Calculated properties

formula; space group; system; theory; remark; hole mass (harmonic mean over directions) [m_e]
Al4TeSe2S; P3m1; -; LDA; -; 0.306
AlGaP2; P3m1; at 0.5 GPa; PBE; -; 0.317
Ba3O9Ti2Zr; Pmm2; at 5 GPa; r2SCAN; doubtful; 1.289
CuGaSiO4; Cc; +3% biaxial strain in the (001) plane, other dimensions held; optB88-vdW; -; 2.891